Simulation summary

| Crystal | System | Method | Result |
|---|---|---|---|
| the gas-phase reaction In(NMe2)2 → In(NMe2) + NMe2 | - | PBE0-D3(BJ) | In-N bond distance to the departing ligand in the reactant complex 2.110 Å; Σ(Wiberg-Mayer bond orders) to the leaving ligand 0.89; reciprocal of the compliance constant of the bond that breaks 100 N/m; net charge on the dissociating ligand in the undissociated reactant from Bader analysis -0.44 e; electronic dissociation energy with fragments kept at their geometries in the reactant 80 kJ mol⁻¹ |
| gas-phase reaction In(triaz)3 → In(triaz)2 + triaz | triaz: 1,3-diisopropyltriazenido | PBE0-D3(BJ) | In-N bond distance to the departing ligand in the reactant complex 2.260 Å; Σ(Wiberg-Mayer bond orders) to the leaving ligand 0.89; net charge on the dissociating ligand in the undissociated reactant from Bader analysis -0.59 e; electronic dissociation energy with fragments kept at their geometries in the reactant 364 kJ mol⁻¹ |
| the gas-phase reaction In(NEtMe) → In + NEtMe | - | PBE0-D3(BJ) | In-N bond distance to the departing ligand in the reactant complex 2.100 Å; Σ(Wiberg-Mayer bond orders) to the leaving ligand 0.95; reciprocal of the compliance constant of the bond that breaks 213 N/m; net charge on the dissociating ligand in the undissociated reactant from Bader analysis -0.59 e; electronic dissociation energy with fragments kept at their geometries in the reactant 256 kJ mol⁻¹ |
| the gas-phase reaction In(NH2)(NMe2)2 → In(NH2)(NMe2) + NMe2 | - | PBE0-D3(BJ) | In-N bond distance to the departing ligand in the reactant complex 2.014 Å; Σ(Wiberg-Mayer bond orders) to the leaving ligand 0.88; reciprocal of the compliance constant of the bond that breaks 293 N/m; net charge on the dissociating ligand in the undissociated reactant from Bader analysis -0.54 e; electronic dissociation energy with fragments kept at their geometries in the reactant 236 kJ mol⁻¹ |
| gas-phase reaction InCl2(iPr-amd) → InCl2 + iPr-amd | iPr-amd: N,N'-diisopropylacetamidinato | PBE0-D3(BJ) | In-N bond distance to the departing ligand in the reactant complex 2.162 Å; Σ(Wiberg-Mayer bond orders) to the leaving ligand 1.01; net charge on the dissociating ligand in the undissociated reactant from Bader analysis -0.45 e; electronic dissociation energy with fragments kept at their geometries in the reactant 385 kJ mol⁻¹ |
| gas-phase reaction InMe2(NC4H8) → InMe2 + NC4H8 | NC4H8: pyrrolidino | PBE0-D3(BJ) | In-N bond distance to the departing ligand in the reactant complex 2.031 Å; Σ(Wiberg-Mayer bond orders) to the leaving ligand 0.93; reciprocal of the compliance constant of the bond that breaks 274 N/m; net charge on the dissociating ligand in the undissociated reactant from Bader analysis -0.56 e; electronic dissociation energy with fragments kept at their geometries in the reactant 276 kJ mol⁻¹ |
| the gas-phase reaction In(nacnac) → In + nacnac | nacnac: N,N'-dimethyl-2,4-pentanediiminato | PBE0-D3(BJ) | In-N bond distance to the departing ligand in the reactant complex 2.258 Å; Σ(Wiberg-Mayer bond orders) to the leaving ligand 1.12; net charge on the dissociating ligand in the undissociated reactant from Bader analysis -0.62 e; electronic dissociation energy with fragments kept at their geometries in the reactant 387 kJ mol⁻¹ |
| gas-phase reaction InH3(NMe3) → InH3 + NMe3 | - | PBE0-D3(BJ) | In-N bond distance to the departing ligand in the reactant complex 2.382 Å; Σ(Wiberg-Mayer bond orders) to the leaving ligand 0.35; reciprocal of the compliance constant of the bond that breaks 73 N/m; net charge on the dissociating ligand in the undissociated reactant from Bader analysis 0.10 e; electronic dissociation energy with fragments kept at their geometries in the reactant 105 kJ mol⁻¹ |
| the gas-phase reaction InCl2(NEtMe) → InCl2 + NEtMe | - | PBE0-D3(BJ) | In-N bond distance to the departing ligand in the reactant complex 1.989 Å; Σ(Wiberg-Mayer bond orders) to the leaving ligand 0.95; reciprocal of the compliance constant of the bond that breaks 325 N/m; net charge on the dissociating ligand in the undissociated reactant from Bader analysis -0.44 e; electronic dissociation energy with fragments kept at their geometries in the reactant 230 kJ mol⁻¹ |